At the HSE level, the complex formed by an Al-for-Ti substitution and an Y-for-Ti substitution in anatase TiO2 [#141] (in its lowest form at each charge) (remark: an unsure charge correction; its two charges lie on unlike sites or axes; it may have changed its form; not checked against measurements) shows a transition level above the valence band top at +2% biaxial strain in the (001) plane (0/-2) of 1.203 eV.